First-principles data

formula; system; method; remark; F–Zn bond length to the surface before the recoil [Å]; F–In bond length to the surface before the recoil [Å]; initial Bader charge of the F recoil atom [e]; mean partial charge from Bader analysis on the indium attached to it before momentum transfer [e]; mean partial charge from Bader analysis on the zinc attached to it before momentum transfer [e]
clean amorphous InGaZnO4 after addition of HF at 6.0 nm⁻²; recoil ejection of F from the surface, F launched straight out along the surface normal, 1×F-Zn + 1×F-In bonds, 0.38 Å under the highest atom, A = 1.16 nm², T = 0 K; DFT-r2SCAN; a learned potential made the glass; 2.14; 2.12; -0.78; 2.06; 1.41